amorphous SiO2 surface bearing 4.1 OH groups per nm², reaction O-H* + Al(iBu)3 → O-Al(iBu)2* + isobutane (Al(iBu)3 = triisobutylaluminium) at a full inhibitor layer of (dimethylamino)trimethylsilane (bound by SiMe3(NMe2) + H* → SiC3H9* + C2H7N; 2.8 per nm²), less one molecule per cell,, 1.45 nm² surface unit cell, gas-phase pressure of 10 Pa; transition-state theory on r²SCAN+rVV10 (remark: not checked against measurements; one patch of a glass that a learned potential made; the slab has a lower form; with estimated vibrations); Arrhenius activation energy at 250 °C, relative to the adsorbed state: 0.65 eV; lg(A/s⁻¹) for the forward reaction of the adsorbed reactant, T = 250 °C: 13.1; log10(k/s⁻¹) from the adsorbed state at 250 °C: 6.8; log10 of the rate constant of the reverse reaction in s⁻¹ at 250 °C: -10.8; EA (Arrhenius) for volatile product desorption at 250 °C: 0.28 eV; log10 of the pre-exponential factor for product desorption in s⁻¹ at 250 °C: 15.3
clean (110) surface of tungsten, reaction Zr(NMe2)4 → C8H23N4Zr* + H* (by C-H scission; Zr(NMe2)4 = tetrakis(dimethylamido)zirconium) at a full inhibitor layer of butanethiol (bound by BuSH → C4H9S* + ½ H2; 6.1 per nm²), less one molecule per cell,, 1.48 nm² surface unit cell, gas-phase pressure of 10 Pa; transition-state theory on r²SCAN+rVV10 (remark: not checked against measurements; from a constrained structure, not a true saddle; the reference layer relaxed to a lower form; with estimated vibrations); Arrhenius activation energy at 250 °C, relative to the adsorbed state: 3.79 eV; lg(A/s⁻¹) for the forward reaction of the adsorbed reactant, T = 250 °C: 8.0; log10(k/s⁻¹) from the adsorbed state at 250 °C: -28.6; log10 of the fraction of impinging molecules that react at 250 °C: -41.9
Si(100)-(2×1), with one H on each dimer atom, carrying the product of Ru(dmbd)(CO)3 → Ru(dmbd)(CO)2* + CO, reaction Ru(dmbd)(CO)2* + H2 → RuH(CO)2(dmbd·H)* (and then RuC8H12O2 leaves to the gas), 1.18 nm² surface unit cell, gas-phase pressure of 10 Pa; transition-state theory on optB88-vdW//r²SCAN+rVV10 (remark: not checked against measurements; an approximate top, which may be no true saddle); Arrhenius activation energy at 250 °C, relative to the adsorbed state: 1.13 eV; log10(k/s⁻¹) from the adsorbed state at 250 °C: 1.8; log10 of the rate constant of the reverse reaction in s⁻¹ at 250 °C: 8.0; log10 of the fraction of impinging molecules that react at 250 °C: -10.7
TiN(111) ending in a complete oxygen layer at the would-be nitrogen sites, with every third O atom bonded to H, reaction O-H* + WCl5 → O-WCl4* + HCl, 0.93 nm² surface unit cell, gas-phase pressure of 10 Pa; transition-state theory on rev-vdW-DF2//r²SCAN+rVV10 (remark: this method missed its lab check on sticking probabilities; a lower path may exist; crowded by its periodic images; includes a surface proton's move; other bonds change too; the adsorbed molecule is an ion); Arrhenius activation energy at 250 °C, relative to the adsorbed state: 1.09 eV; log10(k/s⁻¹) from the adsorbed state at 250 °C: 3.1
clean (0001) surface of cobalt, reaction Ru(EtCp)2 → C14H17Ru* + H* (by C-H scission; Ru(EtCp)2 = bis(ethylcyclopentadienyl)ruthenium) at a full inhibitor layer of trimethoxy(propyl)silane (bound by Si(nPr)(OMe)3 → SiC6H15O3* + ½ H2; 1.4 per nm²), 1.47 nm² surface unit cell, gas-phase pressure of 10 Pa; transition-state theory on rev-vdW-DF2//r²SCAN+rVV10 (remark: not checked against measurements; an unconfirmed saddle; the inhibitors move aside, over an unknown barrier; with estimated vibrations); Arrhenius activation energy at 250 °C, relative to the adsorbed state: 0.86 eV; log10(k/s⁻¹) from the adsorbed state at 250 °C: 4.8; log10 of the rate constant of the reverse reaction in s⁻¹ at 250 °C: 5.4; log10 of the fraction of impinging molecules that react at 250 °C: -7.0
amorphous HfO2 surface bearing 6.7 OH groups per nm², reaction O-H* + Ge2H6 → O-GeH3* + GeH4, 1.19 nm² surface unit cell, gas-phase pressure of 10 Pa; transition-state theory on HSE06-D3(BJ)//r²SCAN+rVV10 (remark: r2SCAN+rVV10 missed its lab check on sticking probabilities; a higher saddle may lie on the way; an approximate top, which may be no true saddle; one patch of a glass that a learned potential made); Arrhenius activation energy at 250 °C, relative to the adsorbed state: 1.02 eV; log10(k/s⁻¹) from the adsorbed state at 250 °C: 1.1; log10 of the rate constant of the reverse reaction in s⁻¹ at 250 °C: 2.8; log10 of the fraction of impinging molecules that react at 250 °C: -7.5
clean (111) surface of copper, reaction [C2H3O2]* + Ru(EtCp)(dmpd) → dmpd* + [C2H3O2]Ru(EtCp)* (Ru(EtCp)(dmpd) = (2,4-dimethylpentadienyl)(ethylcyclopentadienyl)ruthenium) at a full inhibitor layer of acetic acid (bound by AcOH → C2H3O2* + ½ H2; 6.7 per nm²), 1.48 nm² surface unit cell, gas-phase pressure of 10 Pa; transition-state theory on rev-vdW-DF2//r²SCAN+rVV10 (remark: not checked against measurements; a surface atom is drawn up, over an unknown barrier; from a constrained structure, not a true saddle; with estimated vibrations); Arrhenius activation energy at 250 °C, relative to the adsorbed state: 4.25 eV; log10(k/s⁻¹) from the adsorbed state at 250 °C: -26.9; log10 of the fraction of impinging molecules that react at 250 °C: -43.2
amorphous Si3N4 with 4.3 F and 4.3 NH per nm², reaction N-H* + Hf(OtBu)4 → N-Hf(OtBu)3* + tBuOH (Hf(OtBu)4 = tetrakis(tert-butoxo)hafnium), 1.16 nm² cell, gas at 10 Pa; transition-state theory on rev-vdW-DF2//r²SCAN+rVV10 (remark: this method missed its lab check on sticking probabilities; crowded by its periodic images; its edge-sharing tetrahedra may be unusually reactive; one patch of a glass that a learned potential made; the slab has a lower form); Arrhenius activation energy at 250 °C, relative to the adsorbed state: 0.67 eV; log10(k/s⁻¹) from the adsorbed state at 250 °C: 4.9; log10 of the rate constant of the reverse reaction in s⁻¹ at 250 °C: 6.7; log10 of the fraction of impinging molecules that react at 250 °C: -6.3